r²SCAN run on amorphous oxide with a metal composition of In:Ga:Zn = 1:2:1, Zn atom (neighbours O at 1.91, 1.96, 2.04 and 2.05 Å; nearest metal Ga at 2.98 Å; 2.41 Å from the defect) at interstitial H (charge +1; as a hydroxyl; nearest metals Zn at 2.4 Å, Ga at 2.5 Å, In at 2.7 Å, Zn at 2.8 Å and Zn at 2.9 Å) (remark: such values missed their lab check; a learned potential made the glass) finished: QCC C_Q for Zn-67 = 26.5 MHz, η (EFG) = 0.45
r2SCAN+rVV10 run on clean (111) surface of iridium, band of the Al-Cl stretch of Cl bonded to Al (one mode per cell) at the reacting site after the step AlCl3 → AlCl2* + Cl*, 1.0 nm² surface cell (remark: the product may have lower forms) finished: mean bond distance of the stretching bonds = 2.091 Å, bond-projected interatomic force constant in Cartesian coordinates = 14.7 eV/Å²